Computed values

| crystal | space group | method | result |
|---|---|---|---|
| Cs3Ce2ScTe6 | C2/m, monoclinic | r²SCAN+rVV10 | band center ε_3d − E_VBM of occupied Sc states -2.25 eV; tellurium 5s occupation number per atom 1.7; band center ε_5s − E_VBM of occupied Te states -10.65 eV; tellurium 5p occupation number per atom 4.8; band center ε_5p − E_VBM of occupied Te states -2.12 eV |
| Mg2Au4InSn | R-3m, rhombohedral | DFT-r2SCAN | ΔH_f -0.3 eV/atom |
| Na5EuNbP4 | Cc | DFT-r2SCAN | V/N 25 A^3/atom |
| HgGeF3 | P-1 | r²SCAN+rVV10 | average electron effective mass 0.27 m₀ |